{"formula": "missing oxygen atom in a low-density amorphous InGaZnO₄ network of 5.24 g/cm³", "case": "168-atom model no. 3", "xc": "HSE", "remark": "a learned potential made the glass; not checked against measurements; the RPA puts such levels lower in energy; corrected for the glass's own relaxation", "transition level below conduction band (+2/0, between each charge's most stable site) [eV]": -0.16}
{"formula": "O interstitial in 3:2:1 (In:Ga:Zn) amorphous In-Ga-Zn oxide", "case": "at a site where it rests at charge 0 as a peroxide ion, with O bonded to Ga at 1.93 Å, In at 2.28 Å, and O bonded to In at 2.25 Å", "xc": "HISS", "remark": "a learned potential made the glass; not checked against measurements, and a related check on crystals missed; one site in one model; includes a lasting rearrangement of the glass", "transition level below conduction band (0/-2) [eV]": 1.23, "transition level above valence band (0/-2) [eV]": 2.21}
{"formula": "substitutional F on the O site in amorphous Ga-Zn-O (Ga:Zn = 1:1)", "case": "O site, d(Ga–O) = 1.80, 1.83 Å and d(Zn–O) = 1.95 Å in the defect-free cell", "xc": "HSE", "remark": "a learned potential made the glass; not checked against measurements; one site in one model", "transition level below conduction band (+1/-1) [eV]": -0.43}
{"formula": "interstitial O₂ in amorphous In-Ga-O (In:Ga = 3:1)", "case": "cavity-adjacent position occupied in the 0 charge state by spin-triplet O₂, both O atoms uncoordinated by metal", "xc": "HISS", "remark": "a learned potential made the glass; not checked against measurements, and a related check on crystals missed; one site in one model", "transition level below conduction band (0/-2) [eV]": 0.87, "transition level below conduction band (0/-1) [eV]": 0.91, "transition level below conduction band (-1/-2) [eV]": 0.83}
{"formula": "interstitial O₂ in amorphous In-Zn-O (In:Zn = 1:5)", "case": "at a site beside a void where it rests at charge 0 as a triplet O2 molecule, with O bonded to Zn at 2.27 Å, and O bonded to Zn at 2.34 Å, Zn at 2.50 Å", "xc": "HISS", "remark": "a learned potential made the glass; not checked against measurements, and a related check on crystals missed; one site in one model", "transition level below conduction band (0/-2) [eV]": 1.27, "transition level below conduction band (0/-1) [eV]": 1.83, "transition level below conduction band (-1/-2) [eV]": 0.71}
{"formula": "H interstitial in 1:4:1 (In:Ga:Zn) amorphous In-Ga-Zn oxide", "case": "sample-averaged", "xc": "DD-PBE0", "remark": "a learned potential made the glass; not checked against measurements", "transition level below conduction band (+1/-1, between each charge's most stable site, counting only the hydride at -1) [eV]": -0.01}
{"formula": "an O vacancy in amorphous In-Ga-Zn oxide (In:Ga:Zn = 2:1:2)", "case": "161-atom sample no. 2", "xc": "DD-PBE0", "remark": "a learned potential made the glass; not checked against measurements", "transition level below conduction band (+2/0, between each charge's most stable site) [eV]": 0.20}
{"formula": "H interstitial in an amorphous In-Zn mixed oxide (In:Zn = 5:1 by moles of metal)", "case": "sample-averaged", "xc": "HSE06 (relaxed in HSE06)", "remark": "a learned potential made the glass; not checked against measurements; the RPA puts such levels lower in energy; some of its traps are shallow in r2SCAN, and may ionise in a larger cell", "transition level below conduction band (+1/-1, between each charge's most stable site) [eV]": -0.82}
{"formula": "an interstitial O2 molecule in amorphous In-Ga-Zn oxide (In:Ga:Zn = 2:1:3)", "case": "at a site beside a void where it rests at charge 0 as a triplet O2 molecule, with O bonded to Zn at 2.32 Å, and O bonded to Zn at 2.35 Å", "xc": "HSE", "remark": "a learned potential made the glass; not checked against measurements, and a related check on crystals missed; one site in one model; includes a lasting rearrangement of the glass", "transition level below conduction band (0/-2) [eV]": 0.91, "transition level below conduction band (0/-1) [eV]": 0.93}
{"formula": "N occupying the oxygen site in amorphous 1:2:1 In-Ga-Zn oxide", "case": "oxygen position formerly bound to gallium (1.84 Å), zinc (1.92 Å) and indium (2.10 Å)", "xc": "HSE", "remark": "a learned potential made the glass; not checked against measurements, and a related check on crystals missed; a single hole may be bound too weakly; one site in one model", "transition level below conduction band (+1/0) [eV]": 1.63, "transition level above valence band (+1/0) [eV]": 1.18}
{"formula": "interstitial oxygen in amorphous In₂O₃", "case": "site geometry at q = 0: peroxide, O(1)–In 2.13, 2.32 Å, O(2)–In 2.18, 2.20, 2.47 Å", "xc": "HISS", "remark": "a learned potential made the glass; not checked against measurements, and a related check on crystals missed; a single hole may be bound too weakly; one site in one model", "transition level below conduction band (0/-1) [eV]": 1.67, "transition level below conduction band (-1/-2) [eV]": 1.37, "transition level above valence band (0/-1) [eV]": 1.17, "transition level above valence band (-1/-2) [eV]": 1.47}
{"formula": "H interstitial in an amorphous In-Ga mixed oxide (In:Ga = 1:2 by moles of metal)", "case": "averaged across sites", "xc": "HSE06 (relaxed in HSE06)", "remark": "a learned potential made the glass; not checked against measurements; the RPA puts such levels lower in energy", "transition level below conduction band (+1/-1, counting only the hydride at -1) [eV]": -0.70}
{"formula": "F occupying the oxygen site in amorphous 3:1:1 In-Ga-Zn oxide", "case": "where the host O had one 1.92 Å bond to Zn and two bonds to In of 2.06 and 2.08 Å", "xc": "HISS", "remark": "a learned potential made the glass; not checked against measurements; one site in one model; the ion has left its site, so it's more like an interstitial near a neutral vacancy", "transition level below conduction band (+1/-1) [eV]": -0.26}
{"formula": "substitutional F on the O site in amorphous Ga-Zn-O (Ga:Zn = 5:1)", "case": "site: O, original bonds: O–Ga 1.79 Å, O–Ga 1.88 Å, O–Ga 1.91 Å", "xc": "HISS", "remark": "a learned potential made the glass; not checked against measurements; one site in one model", "transition level below conduction band (+1/-1) [eV]": 0.96}
{"formula": "an adatom of Co on free-standing monolayer h-BN", "xc": "r²SCAN+rVV10 + spin-orbit coupling", "remark": "the conduction band edge is a weakly bound state; such values missed their lab check", "transition level below conduction band (+1/0) [eV]": 4.06, "transition level below conduction band (0/-1) [eV]": 0.78}
{"formula": "F occupying the oxygen site in amorphous 1:1:2 In-Ga-Zn oxide", "case": "O site, d(Ga–O) = 1.84, 1.88 Å and d(Zn–O) = 1.97 Å in the defect-free cell", "xc": "HSE", "remark": "a learned potential made the glass; not checked against measurements; one site in one model; includes a lasting rearrangement of the glass", "transition level below conduction band (+1/-1) [eV]": -0.84}
{"formula": "holes self-trapped as a peroxide in the +2 charge state in amorphous indium zinc oxide (In:Zn atomic ratio 1:1)", "case": "on atoms within a few angstroms of one oxygen site at the valence band top, originally bonded to zinc at 1.90 and 1.92 Å and indium at 2.13 Å", "xc": "DD-PBE0", "remark": "a learned potential made the glass; not checked against measurements, and a related check on crystals missed; one site in one model; includes a lasting rearrangement of the glass", "transition level below conduction band (+2/0) [eV]": 1.53, "transition level above valence band (+2/0) [eV]": 1.09}
{"formula": "substitutional F on the O site in amorphous Ga-Zn-O (Ga:Zn = 2:1)", "case": "site: O, original bonds: O–Ga 1.85 Å, O–Ga 1.90 Å, O–Ga 1.90 Å", "xc": "HSE", "remark": "a learned potential made the glass; not checked against measurements; one site in one model", "transition level below conduction band (+1/-1) [eV]": -0.08}
{"formula": "O-site vacancy in 2:1 In:Zn amorphous oxide (cation atomic ratio)", "case": "168-atom model no. 3", "xc": "r²SCAN", "remark": "a learned potential made the glass; not checked against measurements; the RPA puts such levels lower in energy; corrected for the glass's own relaxation; the neutral vacancy may ionise in a larger cell", "transition level below conduction band (+2/0, between each charge's most stable site) [eV]": -0.51}
{"formula": "holes self-trapped as a peroxide in the +2 charge state in amorphous indium gallium oxide (In:Ga atomic ratio 1:1)", "case": "within a few Å of an O site at EV, initially d(O–Ga) = 1.91 Å and d(O–In) = 2.04, 2.13 Å", "xc": "r²SCAN", "remark": "a learned potential made the glass; not checked against measurements, and a related check on crystals missed; one site in one model", "transition level below conduction band (+2/0) [eV]": 1.77, "transition level above valence band (+2/0) [eV]": 0.03}
{"formula": "N occupying the oxygen site in amorphous 2:1:1 In-Ga-Zn oxide", "case": "where the host O had one 1.87 Å bond to Ga and two bonds to In of 2.10 and 2.25 Å", "xc": "DD-PBE0", "remark": "a learned potential made the glass; not checked against measurements, and a related check on crystals missed; a single hole may be bound too weakly; one site in one model", "transition level below conduction band (+1/0) [eV]": 0.86, "transition level below conduction band (0/-1) [eV]": 1.03, "transition level above valence band (+1/0) [eV]": 2.34, "transition level above valence band (0/-1) [eV]": 2.17}
{"formula": "interstitial O in amorphous In-Ga-Zn oxide (In:Ga:Zn = 1:3:2)", "case": "at a site where it rests at charge 0 as a peroxide ion, with O bonded to Ga at 1.87 Å, Zn at 2.06 Å, Zn at 2.44 Å, and O bonded to Zn at 1.94 Å, Zn at 1.99 Å", "xc": "HISS", "remark": "a learned potential made the glass; not checked against measurements, and a related check on crystals missed; one site in one model", "transition level below conduction band (0/-2) [eV]": 1.49, "transition level above valence band (0/-2) [eV]": 2.34}
{"formula": "substitutional N on the O site in amorphous In-Zn-O (In:Zn = 1:2)", "case": "in place of an O atom that was bonded to two Zn (1.95, 1.98 Å) and two In (2.17, 2.28 Å)", "xc": "DD-PBE0", "remark": "a learned potential made the glass; not checked against measurements, and a related check on crystals missed; a single hole may be bound too weakly; one site in one model", "transition level below conduction band (+1/0) [eV]": 0.90, "transition level below conduction band (0/-1) [eV]": 0.43, "transition level above valence band (+1/0) [eV]": 1.81, "transition level above valence band (0/-1) [eV]": 2.27}
{"formula": "an O vacancy in amorphous In-Ga-Zn oxide (In:Ga:Zn = 5:1:3)", "case": "mean over sites", "xc": "HSE", "remark": "a learned potential made the glass; not checked against measurements; the RPA puts such levels lower in energy; leaves out sites that trap nothing, so probably too deep for the whole film; some of its traps are shallow in r2SCAN, and may ionise in a larger cell", "transition level below conduction band (+2/0) [eV]": -0.38, "transition level below conduction band (+2/0, after any downhill hop at each charge) [eV]": -0.62, "transition level below conduction band (+2/0, with both charges kept at one site) [eV]": -0.22}